Simulation summary

## Ga8Se3S5 (P1), Cl substituting for Se (site 1 of 3), 1 in 6
rVV10 results
ΔE_sub: 0.4 eV

## AgNi2Te3 (P-3m1, trigonal)
DFT (r2SCAN) results
electronic density of states near the Fermi level (within about 0.4 eV): 0.301 states/eV per atom

## F6PbPd (R-3m, rhombohedral)
r²SCAN+rVV10 results
formation enthalpy: -2.0 eV atom⁻¹

## CsF5Pb2 (I4/mmm, tetragonal), (100) surface, slab thickness = 11.8 Å
SevenNet-l3i5 (machine-learned potential) results
remark: doubtful: the cell's symmetry or starting geometry may have kept it from a lower structure
surface energy: 0.2 J/m^2